DFT results

| formula | symmetry | theory | Co-site bond length averaged over the 6 nearest neighbours [Å] |
|---|---|---|---|
| CoTe5 | P2/m, #10 | GGA-PBEsol | 2.658 |
| CoPb2I6 | C2/m, #12 | r2SCAN+rVV10 | 2.861 |